Computed values

We ran DFT-PBE on PtMg2 in Fm-3m and found that its electronic DOS in a window of about ±0.4 eV centered on the Fermi energy is 0.309 states/eV per atom.

Experimentally, VO2 (P21/c) has a work function of 4.81 eV. We ran DFT-PBE on the (001) surface of tetragonal rutile VO2 (film 7.1 angstroms in thickness) and found that its work function Φ is 4.82 eV.

When the (100) surface of Sr2TiSnO6 in P4/mbm (8.5 Å film) is calculated with rigid-ion Morse (force field), the surface energy per unit area is 1.64 J m⁻².

We ran PBE+D3(BJ) on Al replacing Zr in monoclinic tantalum zirconium selenide (TaZrSe4) in C2/c (doped with 16.7% aluminum) and found that its electronic DOS in a window of about ±0.4 eV centered on the Fermi energy is 0.366 states/eV per atom.

As measured, the (110) surface of GaAs (F-43m) has an ionisation energy of 5.48 eV (single crystal, (110) face, 1x1 surface). We ran PBEsol+D3(BJ) on the (110) surface of zinc-blende GaAs in F-43m (film 10.1 angstroms in thickness) and found that its VBM depth below vacuum is 4.90 eV.

We ran PBE+D3(BJ) on a two-dimensional (2D) nanosheet of monoclinic Mo1 S3 Se3 W2 in Cm (layer count 1) and found that its formation energy per atom is -0.68 eV atom⁻¹.

We ran DFT-PBE on the (110) surface of tetragonal RuNiAl3 intermetallic in I4mm (film 4.4 angstroms in thickness) and found that its surface energy per unit area is 1.60 J m⁻².

We ran DFT-PBEsol on trigonal C2 Nb1 Si1 in P3m1 and found that its electronic DOS in a window of about ±0.4 eV centered on the Fermi energy is 0.367 states/eV per atom.